Relaxed structures from a DFT study of these cases:
- an As vacancy with added 2 H near the interface of Al2O3 on As-terminated GaAs(001)
- an As vacancy near the interface of Al2O3 on As-terminated GaAs(001)

They can include metastable forms and reference structures, such as a clean host or a free molecule. Learned potentials proposed many of the starting structures, and made any amorphous part.

A periodic cell (Al56As55Ga48H6O78, net moment 1 μB), relaxed in r2SCAN:
243
Lattice="11.3358 0 0 0 11.3358 0 -0.0883 -0.3394 31.3893" pbc="T T T"
As 9.637 3.474 0.051
As 3.646 3.528 0.273
As 1.13 6.533 0.263
As 7.558 7.316 0.3
As 0.883 0.403 0.38
H 0.065 5.48 0.518
As 10.337 10.023 0.554
As 4.87 10.152 0.743
As 6.58 0.59 0.918
Ga 8.598 5.293 1.395
Ga 11.181 2.526 1.619
Ga 5.401 2.685 1.748
Ga 2.721 5.282 1.688
Ga 0.057 8.079 1.806
Ga 5.922 8.185 1.876
Ga 2.775 11.028 1.883
Ga 8.595 10.947 2.078
As 7.096 3.981 2.994
As 4.259 6.747 3.041
As 9.865 6.689 3.116
As 1.336 3.861 3.151
As 1.465 9.492 3.244
As 4.148 1.175 3.279
As 9.959 1.171 3.29
As 7.168 9.545 3.451
Ga 5.676 5.337 4.486
Ga 8.437 2.587 4.569
Ga 11.297 5.309 4.555
Ga 2.897 8.085 4.61
Ga 0.032 10.984 4.624
Ga 2.74 2.559 4.675
Ga 8.581 8.054 4.712
Ga 5.632 11.051 4.657
As 7.08 1.133 6.018
As 9.88 3.941 6.022
As 4.258 3.963 5.989
As 1.425 6.698 5.992
As 7.059 6.688 6.03
As 4.244 9.573 6.029
As 9.971 9.561 6.046
As 1.404 1.068 6.067
Ga 5.655 2.539 7.424
Ga 11.3 2.497 7.429
Ga 2.845 5.336 7.442
Ga 0.056 8.145 7.432
Ga 5.684 8.165 7.423
Ga 8.514 11.008 7.411
Ga 8.481 5.319 7.472
Ga 2.84 10.993 7.468
As 4.271 1.101 8.847
As 1.412 3.903 8.833
As 4.265 6.768 8.848
As 9.928 6.761 8.833
As 7.102 9.585 8.829
As 9.913 1.08 8.857
As 7.071 3.905 8.883
As 1.435 9.56 8.871
Ga -0.005 5.33 10.238
Ga 2.837 2.504 10.265
Ga 8.498 2.487 10.285
Ga 5.672 5.359 10.274
Ga 2.873 8.173 10.287
Ga 8.522 8.176 10.258
Ga -0.002 10.978 10.259
Ga 5.708 11.023 10.251
As 1.445 6.715 11.646
As 1.427 1.053 11.651
As 7.13 1.051 11.718
As 4.25 3.952 11.674
As 9.885 3.959 11.669
As 7.118 6.758 11.689
As 4.29 9.627 11.67
As 9.902 9.589 11.702
Ga 11.288 2.471 12.981
Ga 5.723 2.56 13.037
Ga 0.023 8.128 13.009
Ga 2.832 5.335 13.141
Ga 5.72 8.216 13.059
Ga 2.88 11.032 13.111
Ga 8.478 5.337 13.178
Ga 8.531 10.991 13.216
As 1.398 3.772 14.423
As 1.418 9.532 14.422
As 9.991 1.139 14.536
As 4.318 1.199 14.454
As 10.031 6.735 14.525
As 4.322 6.825 14.473
As 7.045 3.909 14.591
As 7.077 9.519 14.633
Ga -0.04 5.078 15.88
Ga 2.874 8.221 15.875
Ga 8.877 8.368 15.931
Ga 0.203 11.057 15.879
Ga 5.691 11.139 15.909
Ga 2.874 2.524 15.97
Ga 8.492 2.48 16.01
Ga 5.573 5.362 16.015
As 1.96 6.116 16.987
H 8.528 7.204 17.221
As 3.74 10.207 17.167
As 9.682 10.253 17.154
As 1.94 0.644 17.369
As 3.728 4.396 17.415
As 7.062 1.059 17.516
As 9.927 3.811 17.488
H 5.962 2.135 17.688
Al 8.817 5.829 18.123
H 1.474 6.377 18.398
H 7.151 6.058 18.636
Al 10.028 9.82 19.437
Al 4.208 10.266 19.554
O 9.543 6.135 19.706
O 10.938 8.288 19.955
O 5.29 0.328 20.069
O 8.366 10.105 20.097
O 4.982 8.888 20.224
O 2.509 10.398 20.158
Al 7.226 0.13 20.271
O 2.666 2.005 20.3
Al 7.039 6.213 20.282
O 2.32 7.495 20.256
Al 1.422 0.592 20.416
Al 1.237 9.071 20.398
O 0.017 10.65 20.433
O 8.181 1.673 20.528
O 5.404 3.207 20.48
Al 4.377 1.762 20.609
O 0.193 1.986 20.563
O 0.3 4.698 20.593
O 5.248 6.12 20.574
Al 4.107 7.518 20.696
O 2.794 4.677 20.81
O 7.804 4.665 20.768
Al 1.551 5.948 20.798
Al 1.459 3.298 20.927
Al 9.807 4.799 20.929
O 7.826 7.624 20.933
Al 7.136 3.078 20.96
Al 9.672 7.466 21.014
Al 4.51 4.624 21.212
Al 9.928 1.675 21.262
Al 7.834 9.22 21.819
O 9.621 3.28 22.031
O 9.613 8.966 22.134
O 7.196 10.929 22.102
O 9.851 6.082 22.197
O 1.075 9.063 22.167
O 1.676 0.619 22.299
O 4.344 1.601 22.379
Al 10.953 10.181 22.374
O 10.102 0.441 22.489
O 1.338 6.382 22.521
O 3.811 7.607 22.453
O 6.949 2.769 22.7
O 1.419 3.453 22.873
O 4.79 4.436 22.904
Al 3.296 0.327 23.04
Al 2.122 7.928 22.996
O 3.95 10.138 23.069
O 6.675 8.546 23.168
Al 4.926 8.78 23.23
Al 8.54 3.037 23.44
Al 5.387 2.473 23.523
Al 1.3 1.818 23.588
Al 1.298 5.07 23.707
Al 7.506 0.206 23.75
Al 9.549 5.927 23.911
O 11.216 10.369 24.18
O 8.618 1.536 24.279
O 5.981 0.847 24.399
O 8.486 4.508 24.352
O 8.74 7.381 24.435
O 2.691 1.12 24.513
Al 10.03 0.41 24.57
O 11.265 1.827 24.635
Al 4.583 5.003 24.614
O 2.751 5.557 24.611
O 8.657 10.405 24.567
O 11.098 5.362 24.671
O 2.048 8.454 24.674
Al 6.717 7.653 24.809
O 4.931 8.223 24.924
O 4.921 3.26 24.994
O 6.273 5.908 25.009
Al 9.1 8.871 25.33
Al 0.771 9.51 25.378
Al 7.493 4.883 25.834
Al 3.49 8.964 25.78
Al 5.595 0.305 26.044
O 4.219 10.559 26.005
Al 2.829 0.525 26.205
O 7.559 8.498 26.255
O 10.716 8.739 26.27
Al -0.031 1.984 26.418
Al 2.734 6.006 26.39
O 1.861 10.349 26.405
O 10.29 0.51 26.523
O 4.157 5.018 26.507
Al 10.821 5.116 26.501
O 8.984 5.614 26.603
O 1.697 1.871 26.838
Al 4.724 3.357 26.759
O 4.452 1.481 26.866
O 6.985 0.012 26.962
O 10.601 3.465 26.991
O 6.56 3.819 26.966
O 1.139 5.593 26.977
O 3.172 7.661 26.962
Al 7.701 8.4 27.982
Al 11.114 8.678 28.09
Al 10.322 0.302 28.292
O 3.761 3.141 28.439
Al 8.829 5.658 28.384
O 7.413 6.733 28.484
Al 1.715 2.351 28.584
O 9.402 8.594 28.606
Al 6.942 0.123 28.677
O 11.195 1.762 28.738
Al 6.82 3.563 28.74
O 10.547 5.521 28.66
O 1.04 7.617 28.672
O 0.186 10.328 28.674
Al 4.44 1.383 28.767
Al 2.961 7.701 28.754
O 8.487 4.023 28.886
Al 1.045 5.735 28.907
O 5.141 -0.246 29.027
O 6.24 1.923 28.999
O 8.8 -0.004 29.139
O 2.654 0.88 29.08
Al 10.533 3.534 29.068
O 2.912 5.89 29.075
O 1.057 3.89 29.158
O 7.103 9.515 29.237
O 4.84 7.778 29.295
O 5.668 4.853 29.4
O 2.943 9.418 29.38
Al 3.91 4.487 29.636
Al 1.747 10.73 29.556
Al 6.109 6.564 29.74
Al 4.758 9.532 29.747
Al 8.798 9.698 29.966
H 6.876 0.411 30.853

A periodic cell (Al56As55Ga48H6O78, charge +3, net moment 2 μB), relaxed in r2SCAN:
243
Lattice="11.3358 0 0 0 11.3358 0 -0.0883 -0.3394 31.3893" pbc="T T T"
As 10.136 3.989 0.182
As 3.616 3.526 0.264
As 1.221 6.609 0.272
As 7.524 7.333 0.326
As 0.87 0.395 0.387
H 11.245 5.138 0.357
As 10.324 10.014 0.561
As 4.843 10.145 0.735
As 6.55 0.569 0.929
Ga 8.499 5.396 1.556
Ga 11.287 2.464 1.725
Ga 2.719 5.281 1.705
Ga 5.353 2.659 1.754
Ga 0.058 8.056 1.821
Ga 5.879 8.186 1.901
Ga 2.761 11.008 1.905
Ga 8.568 10.915 2.09
As 7.061 3.94 3.019
As 4.243 6.733 3.078
As 1.37 3.86 3.212
As 9.872 6.702 3.182
As 4.134 1.151 3.304
As 9.921 1.157 3.297
As 1.448 9.476 3.268
As 7.146 9.528 3.474
Ga 5.66 5.326 4.525
Ga 8.422 2.571 4.611
Ga 11.288 5.282 4.609
Ga 2.875 8.064 4.646
Ga 0.018 10.968 4.644
Ga 2.756 2.531 4.73
Ga 5.618 11.03 4.689
Ga 8.562 8.06 4.761
As 4.268 3.931 6.035
As 1.41 6.675 6.037
As 1.393 1.042 6.095
As 7.069 1.105 6.054
As 9.87 3.911 6.062
As 7.054 6.668 6.066
As 4.23 9.546 6.058
As 9.963 9.55 6.086
Ga 5.652 2.5 7.479
Ga 11.289 2.458 7.467
Ga 2.832 5.294 7.474
Ga 8.471 5.293 7.507
Ga 0.031 8.115 7.483
Ga 5.662 8.135 7.459
Ga 2.819 10.953 7.498
Ga 8.499 10.979 7.453
As 4.251 1.049 8.89
As 9.906 1.039 8.898
As 1.403 3.856 8.875
As 7.071 3.878 8.924
As 4.248 6.72 8.878
As 9.913 6.713 8.892
As 1.421 9.527 8.919
As 7.088 9.548 8.871
Ga 2.819 2.447 10.304
Ga 8.503 2.455 10.31
Ga -0.012 5.27 10.291
Ga 5.659 5.321 10.305
Ga 2.836 8.099 10.313
Ga 8.487 8.124 10.303
Ga -0.021 10.938 10.311
Ga 5.685 10.969 10.298
As 1.412 1.012 11.726
As 7.11 1.045 11.733
As 4.237 3.903 11.703
As 9.894 3.885 11.744
As 1.422 6.657 11.715
As 4.283 9.507 11.703
As 9.894 9.521 11.735
As 7.082 6.702 11.752
Ga -0.019 2.445 13.109
Ga 5.724 2.55 13.071
Ga 11.291 8.034 13.091
Ga 2.858 10.898 13.09
Ga 2.838 5.275 13.168
Ga 8.498 5.313 13.204
Ga 5.687 8.127 13.17
Ga 8.502 10.944 13.169
As 4.349 1.063 14.404
As 1.442 9.398 14.452
As 9.926 1.05 14.563
As 1.391 3.853 14.586
As 4.259 6.691 14.623
As 9.945 6.68 14.619
As 7.071 9.543 14.598
As 7.069 3.882 14.652
Ga 2.603 2.081 15.67
Ga 0.151 10.936 15.824
Ga 5.655 11.026 15.938
Ga 8.389 8.001 16.034
Ga 8.556 2.415 16.124
As 5.423 5.079 16.102
Ga 11.23 5.131 16.082
Ga 2.707 8.015 16.072
As 9.86 9.701 17.093
As 3.706 10.1 17.172
Ga 6.971 6.556 17.33
As 1.87 0.539 17.383
As 7.093 0.911 17.54
As 10.149 3.517 17.583
As 1.37 6.47 17.566
H 0.326 7.581 17.701
H 6.072 2.016 17.812
Al 8.502 5.056 18.518
H 10.457 6.434 19.032
Al 10.011 9.849 19.448
Al 6.212 7.428 19.451
Al 4.229 10.301 19.516
O 9.701 6.176 19.592
O 10.897 8.315 20.004
O 5.31 0.331 20.081
O 5.066 8.806 20.093
O 8.339 10.036 20.129
Al 7.246 0.132 20.248
O 2.715 2.005 20.245
O 8.211 4.392 20.239
O 2.555 10.397 20.183
O 2.289 7.618 20.256
O 5.474 3.281 20.389
Al 1.223 9.123 20.414
O 0.037 10.661 20.395
Al 1.472 0.605 20.451
O 8.249 1.613 20.529
Al 1.572 5.957 20.519
O 5.098 6.303 20.454
Al 4.433 1.824 20.573
O 0.248 1.98 20.599
O 0.324 4.664 20.56
O 2.837 4.686 20.672
Al 7.234 3.082 20.821
Al 3.961 7.619 20.785
Al 1.525 3.304 20.904
Al 9.904 4.692 20.935
O 7.673 7.632 20.876
Al 9.682 7.48 21.029
Al 4.567 4.729 21.108
Al 9.977 1.662 21.279
H 7.358 6.981 21.528
Al 7.85 9.327 21.919
O 9.709 3.26 22.087
O 9.692 6.054 22.123
O 7.208 10.985 22.116
O 9.581 8.925 22.157
O 1.047 9.076 22.184
O 1.748 0.635 22.297
O 4.382 1.734 22.337
O 1.327 6.368 22.358
Al 10.946 10.157 22.42
O 10.118 0.405 22.484
O 3.771 7.728 22.509
O 7.008 2.911 22.589
O 1.48 3.467 22.831
O 4.829 4.564 22.819
O 4.166 10.288 22.894
Al 3.396 0.417 23.021
Al 2.049 7.882 23.006
O 6.672 8.53 23.142
Al 4.924 8.856 23.291
Al 5.445 2.608 23.447
Al 8.565 3.07 23.429
Al 1.344 1.841 23.571
Al 1.313 5.1 23.599
Al 7.506 0.263 23.768
Al 9.527 5.949 23.887
O 11.188 10.348 24.207
O 8.637 1.567 24.255
O 8.474 4.541 24.338
O 6.002 0.967 24.363
O 8.761 7.421 24.417
O 2.744 1.173 24.491
O 2.739 5.663 24.521
O 8.638 10.417 24.542
Al 10.04 0.426 24.567
O -0.039 1.822 24.606
Al 4.581 5.085 24.553
O 11.102 5.401 24.581
O 2.044 8.482 24.662
Al 6.711 7.702 24.846
O 4.964 3.358 24.93
O 6.271 5.967 24.994
O 4.94 8.307 24.961
Al 9.118 8.9 25.345
Al 0.775 9.518 25.401
Al 7.479 4.922 25.816
Al 3.463 9.046 25.825
O 4.247 10.636 25.932
Al 5.613 0.396 26.006
Al 2.859 0.573 26.177
Al 2.712 6.08 26.322
O 7.582 8.517 26.268
O 10.723 8.755 26.293
Al -0.017 1.999 26.394
O 4.114 5.064 26.436
Al 10.824 5.159 26.425
O 1.923 10.355 26.376
O 10.296 0.527 26.494
O 8.982 5.636 26.581
Al 4.718 3.422 26.71
O 4.466 1.552 26.833
O 1.709 1.888 26.81
O 6.999 0.074 26.921
O 10.615 3.504 26.919
O 1.125 5.655 26.918
O 6.551 3.872 26.954
O 3.161 7.705 26.961
Al 7.713 8.404 28.002
Al 11.115 8.697 28.118
Al 10.322 0.325 28.27
O 3.742 3.176 28.415
Al 8.833 5.654 28.369
Al 1.769 2.397 28.548
O 7.427 6.733 28.497
Al 6.944 0.144 28.642
O 10.55 5.532 28.631
O 9.405 8.623 28.623
Al 4.452 1.416 28.747
O 11.171 1.807 28.685
Al 6.825 3.583 28.717
O 1.041 7.631 28.683
O 0.199 10.362 28.655
Al 2.969 7.717 28.763
Al 10.548 3.566 28.922
O 8.522 3.994 28.878
Al 1.051 5.757 28.862
O 5.144 -0.224 28.984
O 6.248 1.947 28.989
O 8.801 0.037 29.129
O 2.664 0.908 29.057
O 1.056 3.919 29.089
O 2.909 5.905 29.068
O 7.105 9.545 29.225
O 4.85 7.797 29.285
O 5.673 4.861 29.393
O 2.951 9.446 29.36
Al 1.759 10.76 29.547
Al 3.909 4.505 29.638
Al 6.105 6.573 29.748
Al 4.766 9.558 29.729
Al 8.796 9.743 29.968
H 6.839 0.388 30.858

A periodic cell (Al56As55Ga48H6O78, charge +3, net moment 2 μB), relaxed in r2SCAN:
243
Lattice="11.3358 0 0 0 11.3358 0 -0.0883 -0.3394 31.3893" pbc="T T T"
As 10.117 3.976 0.178
As 3.59 3.511 0.281
H 11.221 5.121 0.331
As 1.216 6.611 0.276
As 7.498 7.326 0.328
As 0.851 0.402 0.382
As 10.315 10.021 0.567
As 4.827 10.149 0.733
As 6.538 0.572 0.913
Ga 8.489 5.4 1.563
Ga 11.272 2.482 1.74
Ga 2.711 5.291 1.712
Ga 5.345 2.663 1.758
Ga 0.055 8.063 1.825
Ga 5.865 8.197 1.911
Ga 2.747 11.022 1.905
Ga 8.555 10.93 2.089
As 7.046 3.956 3.023
As 4.23 6.75 3.085
As 1.359 3.88 3.22
As 9.861 6.718 3.183
As 4.123 1.164 3.306
As 9.907 1.173 3.3
As 1.436 9.495 3.271
As 7.135 9.546 3.475
Ga 5.653 5.352 4.535
Ga 8.414 2.596 4.618
Ga 11.28 5.309 4.618
Ga 2.751 2.554 4.735
Ga 2.867 8.091 4.654
Ga 0.011 10.993 4.652
Ga 5.611 11.054 4.694
Ga 8.555 8.086 4.766
As 4.258 3.963 6.04
As 1.4 6.709 6.042
As 1.382 1.074 6.101
As 7.058 1.137 6.057
As 9.859 3.943 6.066
As 7.045 6.703 6.073
As 4.22 9.579 6.063
As 9.952 9.582 6.089
Ga 5.647 2.541 7.486
Ga 11.283 2.5 7.476
Ga 2.825 5.333 7.481
Ga 8.466 5.333 7.515
Ga 0.025 8.156 7.49
Ga 5.657 8.18 7.47
Ga 2.815 10.993 7.507
Ga 8.493 11.02 7.458
As 4.244 1.098 8.896
As 9.894 1.086 8.903
As 1.393 3.906 8.882
As 7.064 3.923 8.93
As 4.239 6.766 8.881
As 9.906 6.762 8.898
As 1.414 9.57 8.923
As 7.079 9.605 8.88
Ga 2.814 2.502 10.311
Ga 8.498 2.508 10.324
Ga -0.016 5.328 10.304
Ga 5.657 5.377 10.309
Ga 2.833 8.149 10.321
Ga 8.482 8.181 10.307
Ga -0.026 10.989 10.312
Ga 5.686 11.039 10.314
As 1.401 1.069 11.723
As 4.229 3.969 11.704
As 1.416 6.718 11.731
As 4.284 9.566 11.699
As 9.888 9.581 11.737
As 7.101 1.122 11.765
As 9.884 3.949 11.751
As 7.077 6.768 11.752
Ga -0.022 2.511 13.108
Ga 5.715 2.653 13.104
Ga 11.282 8.103 13.104
Ga 2.857 10.958 13.076
Ga 2.844 5.339 13.185
Ga 8.49 5.388 13.213
Ga 5.691 8.202 13.175
Ga 8.505 11.006 13.18
As 4.338 1.125 14.389
As 1.447 9.468 14.451
As 9.909 1.142 14.562
As 1.391 3.915 14.588
As 9.95 6.734 14.632
As 4.253 6.79 14.633
As 7.088 9.592 14.614
As 7.045 4.02 14.694
Ga 2.611 2.151 15.673
Ga 0.176 11.052 15.784
Ga 5.68 11.118 15.913
Ga 8.522 2.523 16.121
Ga 11.225 5.175 16.099
Ga 2.684 8.07 16.091
Ga 8.412 8.051 16.065
As 5.435 5.279 16.183
As 9.951 9.742 17.037
As 3.729 10.163 17.145
As 1.883 0.604 17.383
As 7.059 1.038 17.508
Ga 6.984 6.745 17.538
As 10.104 3.609 17.574
As 1.382 6.494 17.57
H 6.001 2.12 17.731
H 0.321 7.557 17.783
Al 8.585 5.237 18.618
Al 6.931 8.457 19.398
Al 10.039 9.799 19.393
Al 4.242 10.327 19.483
H 5.671 6.151 19.587
O 9.626 6.183 19.723
O 8.126 9.894 19.702
O 10.981 8.328 19.951
O 5.351 0.304 20.119
O 5.194 8.908 20.107
O 2.57 10.416 20.146
O 2.719 1.988 20.243
O 8.184 4.287 20.207
O 2.399 7.623 20.205
Al 7.238 -0.006 20.369
Al 1.465 0.609 20.4
O 5.456 3.218 20.403
Al 1.566 5.96 20.395
O 5.08 6.145 20.399
Al 1.282 9.098 20.353
O 0.019 10.682 20.383
O 0.323 4.653 20.539
O 8.246 1.478 20.578
Al 4.426 1.771 20.573
O 0.25 1.978 20.564
O 2.817 4.653 20.632
Al 4.106 7.63 20.667
Al 7.233 2.987 20.79
Al 1.5 3.31 20.865
Al 9.877 4.759 20.885
Al 9.745 7.445 20.972
Al 4.503 4.601 21.131
O 7.742 7.805 21.06
Al 9.992 1.673 21.259
H 7.327 6.974 21.337
O 9.701 8.994 22.036
O 9.692 3.252 22.07
O 1.143 9.101 22.127
O 7.315 10.761 22.131
O 9.752 6.05 22.16
O 1.718 0.6 22.279
O 4.362 1.668 22.338
O 1.356 6.361 22.297
Al 11.05 10.196 22.334
O 3.841 7.662 22.416
O 10.18 0.438 22.497
O 6.994 2.813 22.582
Al 8.053 9.151 22.666
O 1.493 3.453 22.799
O 4.802 4.486 22.833
Al 2.093 7.858 22.924
Al 3.36 0.355 23.004
O 4.14 10.225 22.956
Al 4.871 8.777 23.334
Al 5.419 2.564 23.438
Al 8.558 3.032 23.407
O 6.601 8.406 23.415
Al 1.358 1.845 23.543
Al 1.302 5.095 23.537
Al 7.48 0.24 23.729
Al 9.556 5.915 23.875
O 8.637 1.494 24.239
O 11.158 10.315 24.166
O 5.984 0.905 24.347
O 8.456 4.505 24.332
O 8.94 7.478 24.301
O 8.51 10.182 24.333
Al 10.122 0.457 24.458
O 2.73 1.131 24.474
O 2.721 5.617 24.507
O -0.013 1.837 24.601
Al 4.526 5.008 24.566
O 11.116 5.336 24.571
O 1.989 8.416 24.613
O 4.946 3.293 24.937
O 4.749 8.209 25.016
O 6.223 5.904 25.064
Al 6.45 7.651 25.061
Al 9.094 8.817 25.388
Al 0.72 9.454 25.351
Al 7.474 4.861 25.818
Al 3.332 9.024 25.849
O 4.209 10.579 25.94
Al 5.583 0.331 25.99
Al 2.834 0.525 26.156
Al 2.672 6.037 26.311
O 7.558 8.396 26.303
O 10.691 8.737 26.31
O 1.883 10.29 26.324
O 10.279 0.469 26.426
Al -0.03 1.958 26.404
O 4.062 4.998 26.438
Al 10.819 5.105 26.391
O 8.974 5.612 26.569
Al 4.698 3.366 26.715
O 4.454 1.497 26.824
O 1.701 1.832 26.803
O 6.982 -0.029 26.88
O 10.584 3.464 26.902
O 1.094 5.61 26.928
O 6.533 3.816 26.952
O 3.079 7.662 26.978
Al 7.707 8.33 28.054
Al 11.103 8.652 28.131
Al 10.302 0.264 28.215
O 3.725 3.115 28.417
Al 8.821 5.59 28.365
Al 1.774 2.35 28.537
O 7.41 6.66 28.516
Al 6.928 0.071 28.609
O 11.143 1.753 28.62
O 9.395 8.571 28.639
O 0.187 10.321 28.639
Al 4.438 1.349 28.734
Al 6.806 3.521 28.714
O 10.526 5.47 28.66
O 1.008 7.575 28.705
Al 2.93 7.661 28.781
Al 10.527 3.512 28.914
O 8.505 3.926 28.856
Al 1.023 5.7 28.871
O 5.127 -0.293 28.952
O 6.235 1.877 28.959
O 8.786 -0.014 29.082
O 2.651 0.853 29.054
O 1.037 3.855 29.082
O 2.884 5.849 29.074
O 7.099 9.502 29.232
O 4.827 7.746 29.284
O 5.654 4.8 29.394
O 2.917 9.396 29.368
Al 3.886 4.45 29.644
Al 1.733 10.72 29.565
Al 4.73 9.508 29.734
Al 6.077 6.514 29.768
Al 8.791 9.717 29.977
H 6.825 0.383 30.838

A periodic cell (Al56As55Ga48H6O78, charge +3, net moment 2 μB), relaxed in r2SCAN:
243
Lattice="11.3358 0 0 0 11.3358 0 -0.0883 -0.3394 31.3893" pbc="T T T"
As 10.141 3.976 0.198
As 3.609 3.508 0.278
H 11.247 5.113 0.342
As 1.253 6.619 0.285
As 7.516 7.317 0.324
As 0.872 0.393 0.392
As 10.341 10.006 0.585
As 4.846 10.14 0.745
As 6.557 0.565 0.922
Ga 8.516 5.404 1.564
Ga 11.302 2.476 1.74
Ga 5.369 2.664 1.747
Ga 2.743 5.291 1.708
Ga 0.088 8.066 1.832
Ga 5.895 8.195 1.912
Ga 2.773 11.022 1.908
Ga 8.584 10.927 2.091
As 7.073 3.956 3.016
As 4.262 6.749 3.083
As 1.39 3.881 3.216
As 9.891 6.72 3.182
As 4.151 1.169 3.302
As 9.935 1.173 3.3
As 1.468 9.496 3.276
As 7.163 9.547 3.476
Ga 5.688 5.356 4.525
Ga 8.445 2.604 4.606
Ga 11.314 5.313 4.607
Ga 2.904 8.096 4.647
Ga 0.044 10.999 4.645
Ga 2.784 2.562 4.726
Ga 5.642 11.062 4.684
Ga 8.591 8.092 4.759
As 7.09 1.146 6.045
As 4.292 3.971 6.029
As 1.433 6.715 6.031
As 1.416 1.083 6.091
As 9.892 3.95 6.055
As 7.08 6.709 6.062
As 4.254 9.588 6.054
As 9.986 9.59 6.081
Ga 8.529 11.033 7.438
Ga -0.016 2.511 7.458
Ga 5.683 2.552 7.469
Ga 2.863 5.345 7.462
Ga 8.506 5.345 7.498
Ga 0.064 8.166 7.472
Ga 5.695 8.191 7.452
Ga 2.851 11.005 7.49
As 4.28 1.112 8.878
As 9.93 1.099 8.882
As 1.432 3.92 8.862
As 7.102 3.937 8.909
As 4.276 6.78 8.861
As 9.946 6.775 8.881
As 1.45 9.584 8.906
As 7.116 9.619 8.858
Ga 2.854 2.521 10.287
Ga 8.537 2.525 10.296
Ga 0.03 5.345 10.278
Ga 5.701 5.397 10.281
Ga 2.875 8.168 10.296
Ga 8.523 8.201 10.279
Ga 0.011 11.007 10.286
Ga 5.726 11.054 10.287
As 1.438 1.091 11.693
As 7.143 1.14 11.737
As 4.279 3.988 11.676
As 9.924 3.967 11.718
As 1.462 6.738 11.706
As 7.115 6.793 11.724
As 4.325 9.587 11.672
As 9.923 9.604 11.712
Ga 2.9 10.987 13.039
Ga 0.009 2.526 13.073
Ga 5.761 2.67 13.074
Ga 2.907 5.369 13.147
Ga -0.009 8.13 13.065
Ga 5.734 8.229 13.147
Ga 8.537 5.414 13.166
Ga 8.544 11.031 13.154
As 4.379 1.15 14.357
As 1.485 9.505 14.403
As 9.944 1.166 14.541
As 1.453 3.928 14.524
As 4.308 6.819 14.607
As 9.984 6.766 14.586
As 7.112 9.636 14.591
As 7.105 4.045 14.651
Ga 2.649 2.168 15.637
Ga 0.222 11.077 15.751
Ga 5.707 11.162 15.906
Ga 0.003 5.227 16.007
Ga 2.717 8.113 16.032
Ga 8.461 8.112 16.022
Ga 8.557 2.557 16.092
As 5.514 5.302 16.146
As 9.988 9.782 17.007
As 3.742 10.205 17.12
As 1.915 0.642 17.351
As 7.056 1.12 17.498
As 10.231 3.601 17.52
As 1.458 6.53 17.508
Ga 6.997 6.804 17.511
H 6.003 2.215 17.666
H 0.391 7.589 17.756
Al 9.006 5.563 18.128
H 5.487 6.168 19.44
Al 6.915 8.425 19.427
Al 9.957 9.835 19.366
Al 4.18 10.351 19.474
O 8.071 10.004 19.637
O 9.594 6.106 19.7
O 10.818 8.337 19.942
H 7.536 5.151 20.045
O 5.137 8.912 20.041
O 5.285 0.339 20.119
O 2.502 10.39 20.143
O 4.896 6.153 20.237
O 2.276 7.602 20.211
Al 7.172 0.066 20.318
O 2.647 1.958 20.296
Al 1.394 0.582 20.449
Al 1.156 9.086 20.352
O -0.036 10.67 20.354
O 5.363 3.236 20.486
Al 1.521 5.934 20.532
O 8.151 1.56 20.585
Al 4.347 1.781 20.644
O 0.178 1.962 20.586
O 7.947 4.435 20.563
O 0.268 4.642 20.582
Al 4.017 7.658 20.617
O 2.742 4.613 20.675
Al 7.086 2.977 20.949
Al 1.436 3.283 20.916
Al 9.832 4.774 20.922
Al 9.57 7.441 20.95
O 7.744 7.84 20.908
Al 4.434 4.677 21.169
Al 9.923 1.656 21.291
O 9.592 3.251 22.052
O 9.612 8.954 22.139
O 1.043 9.074 22.125
O 7.29 10.779 22.097
O 9.724 6.075 22.165
Al 7.854 9.052 22.244
O 1.651 0.578 22.307
O 4.321 1.615 22.407
O 1.335 6.34 22.354
O 3.785 7.707 22.361
Al 10.943 10.155 22.401
O 10.089 0.401 22.492
O 6.905 2.75 22.703
O 1.426 3.418 22.846
O 4.749 4.84 22.819
Al 2.058 7.872 22.918
Al 3.273 0.296 23.025
O 4.109 10.204 22.991
Al 4.852 8.744 23.332
O 6.604 8.48 23.365
Al 8.518 3.01 23.453
Al 1.294 1.802 23.597
Al 5.445 2.251 23.603
Al 1.278 5.072 23.596
Al 7.547 0.136 23.756
Al 9.497 5.909 23.879
O 11.206 10.345 24.192
O 8.607 1.488 24.27
O 6.015 0.734 24.418
O 8.448 4.481 24.359
O 8.76 7.375 24.44
O 2.683 1.069 24.507
Al 10.04 0.378 24.596
O 11.259 1.795 24.646
Al 4.537 5.032 24.553
O 11.067 5.333 24.581
O 2.673 5.583 24.568
O 2.007 8.421 24.604
O 8.646 10.315 24.553
O 4.906 3.27 24.876
Al 6.577 7.615 24.982
O 4.797 8.149 24.993
O 6.241 5.884 25.098
Al 9.071 8.806 25.401
Al 0.734 9.439 25.367
Al 7.474 4.846 25.848
Al 3.368 8.948 25.842
O 4.211 10.509 26.001
Al 5.602 0.219 26.085
Al 2.826 0.468 26.194
O 7.525 8.438 26.325
O 10.694 8.702 26.3
Al -0.04 1.933 26.441
O 4.074 4.956 26.441
Al 10.794 5.075 26.391
Al 2.664 5.975 26.352
O 1.883 10.245 26.373
O 10.27 0.458 26.515
O 8.976 5.565 26.62
Al 4.697 3.323 26.684
O 4.466 1.453 26.821
O 1.693 1.795 26.831
O 10.591 3.442 26.949
O 6.526 3.757 26.941
O 7.009 -0.051 26.974
O 1.063 5.581 26.95
O 3.083 7.612 26.98
Al 7.693 8.334 28.059
Al 11.1 8.638 28.125
Al 10.3 0.253 28.293
O 3.728 3.084 28.411
Al 8.82 5.575 28.41
O 7.414 6.657 28.529
Al 1.765 2.325 28.562
O 9.391 8.564 28.644
Al 6.936 0.059 28.694
Al 4.439 1.334 28.747
O 11.153 1.74 28.688
Al 6.795 3.501 28.714
O 10.517 5.449 28.743
O 1.004 7.561 28.708
O 0.186 10.299 28.672
Al 2.927 7.642 28.781
O 8.486 3.911 28.89
Al 1.012 5.685 28.881
O 5.125 -0.308 28.984
O 6.226 1.864 28.999
Al 10.537 3.504 28.952
O 2.656 0.831 29.07
O 1.051 3.841 29.108
O 2.878 5.827 29.058
O 8.792 -0.033 29.169
O 4.823 7.724 29.298
O 7.095 9.477 29.281
O 5.65 4.79 29.387
O 2.923 9.371 29.383
Al 3.884 4.432 29.621
Al 1.741 10.694 29.572
Al 4.736 9.484 29.746
Al 6.079 6.498 29.766
Al 8.793 9.669 30.012
H 6.841 0.381 30.849
